First-principles data

crystal	system	theory	remark	energy of the segregated solute minus that of the solute on a substitutional site in bulk CuAl₂ [eV]
Mn substituting for Cu at the (211) twin boundary in θ-CuAl₂	on a Cu site at a distance of 0.7 Å from the grain boundary plane, 1 solute atom per 0.74 nm² of boundary	r2SCAN	not checked against measurements	-0.13